{"compound": "(0001)-oriented wurtzite-phase ZnO, surface-hydroxylated to 5.6 bridging OH groups/nm²", "system": "surface Zn atom (bonded to 3 O, and to O of the adsorbate; 1.3 Å below the adsorbate-free surface's top heavy atom) beside the adsorbed product of the step O-ZnEt* + H2O2 → O-Zn(OEt)* + H2O (earlier: ZnEt2 binds at O-H and loses Et as C2H6), surface coverage 0.92 nm⁻²", "method": "r2SCAN ΔSCF on r2SCAN+rVV10 geometries", "remark": "its lab check passed, but had no case like this; the slab has an unscreened polarization field; the slab's own field lowers the top's lines by roughly 0.2 eV against the substrate's; its calibration, in a metal, may not carry over; the product may have lower forms", "Zn 2p3/2 core ionization energy (relative to the vacuum level of the surface with no adsorbate, calibrated using one experimental peak) [eV]": 1024.27}